{"compound": "1T-TiS2", "space_group": "P-3m1", "system": "+1.12% shear strain between [11-20] and [1-100]", "method": "vdW-DF-cx", "average DOS within approximately ±0.2 eV of the Fermi level [states/eV per atom]": 0.183, "average Fermi velocity [10⁵ m/s]": 3.010, "strain energy [meV atom⁻¹]": 0.448, "σ_shear [GPa]": 0.680}
{"compound": "WTa", "space_group": "Cmmm, No. 65", "method": "DFT-r2SCAN", "average volume per atom [Å³ per atom]": 17}